{"compound": "TiC metal gate on 1.8 nm HfO2 over a 0.7 nm SiO2 interfacial layer (3 O-plane and 4 contact-plane sites vacant, 3 N and 1 O incorporated in the second plane)", "method": "PBEsol interface line-up with HSE06 oxide band edges", "effective work function [eV]": 4.01}